Simulation summary

DFT-PBE gives the neutral V_O defect (site 2 of 2) in SiO₂ (space group I4̄, #82) (36 atoms per supercell) a mean outward relaxation of the nearest neighbours around the defect of -0.340 Å and a maximum host-atom displacement Δr_max of 0.923 Å. DFT-PBEsol predicts that a neutral In vacancy in Cu2InAlO4 (space group C2/m) (under -0.5% of biaxial strain in the (001) plane (on the ordered crystal's own axes), 32-atom cell) has a mean outward relaxation of the nearest neighbours around the defect of 0.130 Å and a maximum host-atom displacement Δr_max of 0.243 Å. DFT-r2SCAN gives a neutral Cd-on-S antisite in CdZnS2 (space group P-4m2) (32-atom cell) a mean outward relaxation of the nearest neighbours around the defect of 0.125 Å and a maximum host-atom displacement Δr_max of 0.656 Å. DFT-PBE predicts that a neutral O vacancy in tetragonal ZrOS (space group P4/nmm) (24-atom cell) has a mean outward relaxation of the nearest neighbours around the defect of 0.028 Å and a maximum host-atom displacement Δr_max of 0.063 Å. DFT-PBE gives a neutral Pb vacancy in rock-salt PbSe (space group Fm-3m) (32-atom cell) a mean outward relaxation of the nearest neighbours around the defect of 0.048 Å and a maximum host-atom displacement Δr_max of 0.072 Å. rVV10 gives the neutral Mg_Ge defect in MgGe₂Br₆ (space group P3̄m1, #164) (36 atoms per supercell) a mean outward relaxation of the nearest neighbours around the defect of -0.132 Å and a maximum host-atom displacement Δr_max of 0.133 Å. DFT-r2SCAN gives the neutral V_Cl defect in antiperovskite Li₃OCl (40 atoms per supercell) a mean outward relaxation of the nearest neighbours around the defect of -0.014 Å and a maximum host-atom displacement Δr_max of 0.014 Å. DFT-PBEsol gives the neutral V_N defect (site 2 of 2) in Ti₄CN₃ (space group P3̄m1, #164) (32 atoms per supercell) a mean outward relaxation of the nearest neighbours around the defect of 0.067 Å and a maximum host-atom displacement Δr_max of 0.084 Å. DFT-PBE gives the neutral V_Co defect in LuYCo₄ (space group F4̄3m, #216) (24 atoms per supercell) a mean outward relaxation of the nearest neighbours around the defect of 0.034 Å and a maximum host-atom displacement Δr_max of 0.063 Å. DFT-r2SCAN predicts that a neutral Al vacancy in ThAl3 (space group P63/mmc) (24-atom cell) has a mean outward relaxation of the nearest neighbours around the defect of -0.014 Å and a maximum host-atom displacement Δr_max of 0.055 Å. DFT-r2SCAN predicts that a neutral In-on-P antisite (next to 3 Ga and 1 In) in InGaP2 (space group P3m1) (36-atom cell) has a mean outward relaxation of the nearest neighbours around the defect of 0.178 Å and a maximum host-atom displacement Δr_max of 0.203 Å. PBE+D3(BJ) predicts that the neutral V_Se defect in TaWS₃Se (space group P3m1, #156) (24 atoms per supercell) has a mean outward relaxation of the nearest neighbours around the defect of -0.059 Å and a maximum host-atom displacement Δr_max of 0.072 Å.